Calculated properties

- α-cristobalite SiO2(101) surface with 4.9 single silanol groups per nm², band of the Si-O stretch of OH bonded to Si (mixed with the bend of OH bonded to Si; motion of the slab's own bonds; the 2nd highest in wavenumber of 3 such; one mode per cell) at the reacting site after the step O-HfBr3* + H → O-HfBr2* + HBr (earlier: HfBr4 binds at O-H and loses Br as HBr), simulation cell of 1.6 nm²: DFT (PBEsol) (remark: not checked against measurements; the product may have lower forms) integrated IR absorption intensity per cell, polarised along the surface normal 7.3 km/mol
- single Sr atom on free-standing monolayer 1H-TaS2 with one S of the top layer substituted by O: rev-vdW-DF2 (remark: not checked against measurements) penetration barrier from above, relative to the landing site 4.21 eV, permeation barrier through the sheet from the lower side, relative to the adsorption site where the atom lands 3.66 eV